DFT results

## bare θ-TaN(0001), ending in Ta, surface Ta atom (bonded to 3 N, and to Mo of the adsorbate; level with the adsorbate-free surface's top heavy atom) beside reacted MoCl5 (split into Cl2Mo (on Ta) and 3 × Cl (on Ta)), coverage 1.12 per nm²
r2SCAN+rVV10 results
remark: the surface is metastable, as it has a lower form; other products may be lower
distance from Ta to its nearest bonded N neighbour: 2.23 Å
longest Ta-N bond distance: 2.25 Å
substrate–adsorbate bond distance d(Ta–Mo): 2.55 Å